Computed values

Formula  Space group  Case  Method  Result
Ca5CuO6  C2/m  (131) surface, ending in Ca5CuO6 over Ca5CuO6  DFT (r2SCAN)  displacement of surface copper atoms away from the middle of the slab -0.13 Å
SrCu₂(SeO₃)₂Cl₂  #4  (101) slab, outermost layer CuCl, subsurface SeO  DFT (r2SCAN)  on-site magnetic moment μ of the outermost Cu atoms 0.61 Bohr magnetons
La(H₂PO₂)₃·H₂O  #2  (1-10) slab, outermost layer H, subsurface H₂O, PO, 2 H, O, PO, H, LaP and 2 O, from the bulk band edges  hybrid DFT (HSE06)  CBM depth below vacuum 0.9 eV
Ta₅Se₈  #12  (11-1) slab, outermost layer Se, subsurface Se and TaSe₂  DFT (r2SCAN)  on-site magnetic moment μ of the outermost Ta atoms 0.03 Bohr magnetons
TlBiS₂ (thallium bismuth sulfide)  #166  F_S defect, at the chemical potential limit most favorable to the defect  r2SCAN+rVV10 with HSE06 band edges  defect formation energy ΔHD,q (q = +1, EF = EV) -0.09 eV; defect formation energy ΔHD,q (q = 0, EF = EV) 0.74 eV; defect formation energy ΔHD,q (q = -1, EF = EV) 1.86 eV
KNaNdTaO₅  #129  Mg_Na defect, at the chemical potential limit most favorable to the defect  r2SCAN with HSE06 band edges  defect formation energy ΔHD,q (q = +1, EF = EV) -3.39 eV
4H-silicon carbide  -  As_Si-Cᵢ pair  DFT (r2SCAN)  (2+/3+) thermodynamic transition level above the valence band edge -0.11 eV; (1+/2+) thermodynamic transition level above the valence band edge 0.51 eV; (0/1+) thermodynamic transition level above the valence band edge 1.46 eV; (1−/0) thermodynamic transition level above the valence band edge 1.80 eV
La₂Pd₄P₃  #119  (101) slab, outermost layer La, subsurface Pd, La and P  DFT (r2SCAN)  E_vac − EF 2.9 eV